Computed values

Formula; Symmetry; Case; Theory; Remark; Result
tetragonal SnSi5C6; P-4m2, tetragonal; bismuth incorporated on the tin sublattice (Bi_Sn), sublattice concentration 1/4; PBEsol+D3(BJ); doubtful: it includes the strain energy of another functional's geometry; substitution energy 3.1 eV
KSn2Se2S2; P1; -; r²SCAN; -; average volume per atom 32 Å³/atom
cubic Ti4Mn4Co4SnGe3; P-43m, cubic; -; r2SCAN+rVV10; -; CBM effective mass 2.34 m0
Ge5Si11; Cm; P substituting for Si (site 11 of 11), 1 in 22; r²SCAN; -; substitution energy 0.4 eV
tetragonal Pt6PdAl; P4/mmm, tetragonal; nickel incorporated on the palladium sublattice (Ni_Pd), sublattice concentration 1/4; PBEsol; -; electronic density of states near the Fermi level (within about 0.4 eV) 0.987 states/eV per atom
monoclinic Tl2ZrSe3; P21/m, monoclinic; -; LDA; -; reciprocal of the direction-averaged inverse hole effective mass 0.325 m0
trigonal SnPt3S4Se4; P3m1, trigonal; neutral vacancy on the tin sublattice (V_Sn), supercell size: 48 atoms, reference: pure elements; PET-OMat-S (machine-learned potential); doubtful: it includes the strain energy of another functional's geometry; E_form 4.6 eV
orthorhombic Ag3VTe4; Pmn21, orthorhombic; iodine incorporated on the tellurium sublattice (I_Te) (site 3 of 3), sublattice concentration 1/16; optB88-vdW; -; "total magnetic moment per cell 1 Bohr magnetons; largest single-site spin moment (m_max) 1.394 Bohr magnetons"
tetragonal BaRuP(1 0 1); P4/nmm, tetragonal; 11.2 Å thick film; r2SCAN+SOC; -; electronic density of states near the Fermi level (within about 0.2 eV) 0.708 states/eV per atom
cubic Ba2ScPbO6; Fm-3m, cubic; neutral scandium-on-barium antisite (Sc_Ba), supercell size: 30 atoms, reference: pure elements; PBEsol; -; E_form -2.0 eV
monoclinic Pd4Au3In2(1 0 0); C2/m, monoclinic; 8.3 Å thick film; r2SCAN+rVV10; doubtful: it includes the strain energy of another functional's geometry; surface energy σ 1.6 J m⁻²
HfGeO4; I41/a; Ru substituting for Hf, 1 in 4; r²SCAN; doubtful: differences from other cells or methods may come from unequal k-meshes, smearings or other settings; largest single-site spin moment (m_max) 1.345 Bohr magnetons